First-principles data

We ran rev-vdW-DF2 on a single Al adatom on bare rutile TiO2(110) (remark: the same calculation in r2SCAN+rVV10 missed its lab check on metal adatoms; the adatom is metastable, as it's lower once it enters or rearranges the surface; depends on the slab's thickness) and found that its adsorption energy from the free atom (negative if bound) is -3.774 eV.